| Crystal | Space group | Method | Density [g/cm³] | Mean distance to the nearest neighbour [Å] | Lattice constant a [Å] | Lattice constant b [Å] | Lattice constant c [Å] | Mean distance from the Ce site to its 8 nearest neighbours [Å] |
|---|---|---|---|---|---|---|---|---|
| Ce2CuO4 | Cmce | PBEsol | 7.418 | 2.087 | 5.261 | 12.19 | 5.696 | 2.525 |